crystal  space group  system  functional  result  observed
CsHf2Br9  P2/c  -  r2SCAN+rVV10  theoretical electronic band gap 3.4 eV  -
orthorhombic lanthanum dititanate  Cmc2_1  -  HSE06  theoretical electronic band gap 4.4 eV  La2Ti2O7 (monoclinic perovskite, P21): band gap 3.8 eV
manganese metasilicate  C2/c  (010) surface  r2SCAN+U  surface energy per unit area 0.9 J/m^2  -
β-Ga2Se3  Cc  -  r2SCAN  magnetic moment per atom 0.0 μ_B/atom  -
Sc2Ni21B6  Fm-3m  -  r2SCAN  minimum swap energy ΔE_swap over pairs of unlike atoms 0.86 eV  -
Al2CS  I-42d  -  HSEsol  theoretical minimum direct band gap 2.42 eV; crystal density 2.72 g/cm3; decomposition energy (negative if stable) -21 meV/atom  -
La2SnI8  C2/m  -  r2SCAN+rVV10  E_form -1.4 eV/atom  -
NaCaLaRuO6  Pc  neutral O vacancy defect (Vac_O)  r2SCAN  net magnetic moment of the vacancy supercell relative to the pristine supercell 2 Bohr magnetons  -
wolframite-type ScTaO4  P2/c  -  r2SCAN+rVV10  bulk modulus K 191 GPa  -
CdInBr3  Pnma  (001) surface  the study of adsorption in HSE06+D4 (starting from r2SCAN+rVV10's structures)  adsorption energy ΔE_H calculated with HSE06+D4 1.49 eV  -
MgCu2Ga3  P4mm  -  r2SCAN  volume per atom 16 Å³ per atom  -
potassium plumbate  Cmc2_1  (100) surface  r2SCAN+rVV10  surface energy per unit area 0.5 J/m^2  -